Simulation summary

[DFT (PBEsol)] geikielite (MgTiO3) [R-3], W substituting for Ti, 1 in 8 (remark: doubtful: differences from other cells or methods may come from unequal k-meshes, smearings or other settings): largest single-site spin moment (m_max) = 0.590 Bohr magnetons
[HSE06 hybrid DFT] Pt2Zn3Sn2 [P6_3/mmc], Al_{Zn} (9-fold site), sublattice concentration 1/18 (remark: doubtful: it includes the strain energy of another functional's geometry): substitution energy E_sub = -0.63 eV
[rev-vdW-DF2] ZrIBr2 [Cmcm]: volume per atom = 33.0 Å³/atom
[DFT (PBEsol)] Ta3Al(010) surface [Cmcm], film thickness 9.5 Å: density of states within about 0.2 eV of the Fermi energy = 0.916 states/eV per atom
[HSE06 hybrid DFT] Mg5Pt2 [C2/c]: computed energy band gap = 0.00 eV
[r2SCAN meta-GGA] YPd3Au4(100) surface [I4/mmm], film thickness 8.1 Å: vacuum work function = 4.54 eV
[r2SCAN meta-GGA] Au2InSn [Pmmn], (100) surface, 6.4 Å film: average nearest-neighbor distance ⟨dNN⟩ = 2.775 Å, distance between the top and bottom atomic planes of the slab = 4.390 Å, smallest interatomic separation = 2.737 Å
[HSE06 hybrid DFT] CaY2O2 [I4/mmm], (100) surface, 3.9 Å film (remark: doubtful): density of states within about 0.2 eV of the Fermi energy = 0.651 states/eV per atom
[SCAN] Ba2CaS3 [Immm]: computed min. direct gap = 2.674 eV
[r2SCAN meta-GGA] RhAs3 [Im-3], Co substituting for Rh, 1 in 8: substitution energy E_sub = 0.93 eV
[DFT (PBEsol)] Hf3Cr2Mn7 [C2/m], neutral Mn-on-Hf antisite (20-fold site), 36-atom cell (remark: doubtful): average outward movement of the atoms coordinating the defect site = -0.031 Å, largest displacement magnitude among host-lattice atoms = 0.093 Å
[PET-OMat-S (machine-learned potential)] Pd3Ag4 [Immm]: volume per atom = 16.6 Å³/atom
[r2SCAN meta-GGA] Lu2Sn2O7 [Fd-3m], Sr_{Lu}, sublattice concentration 1/8 (remark: doubtful: the moment doesn't fit the electron count, so bands are partly filled on this k-mesh): net spin magnetic moment per cell = 0.693 Bohr magnetons, largest single-site spin moment (m_max) = 0.042 Bohr magnetons
[HSE06 hybrid DFT] L12 NbRu3 [Pm-3m], Ag_{Ru}, sublattice concentration 1/24: density of states within about 0.4 eV of the Fermi energy = 0.786 states/eV per atom
[r²SCAN+SOC] CuIn5(100) surface [I4/mcm], film thickness 10.4 Å: density of states within about 0.2 eV of the Fermi energy = 0.415 states/eV per atom
[r2SCAN meta-GGA] Zr8In4AlGa3 [I4/mmm]: volume per atom = 20.4 Å³/atom